DFT results

According to r2SCAN, CaNbSbO6 [Cm] has a formation energy of -2.51 eV per atom.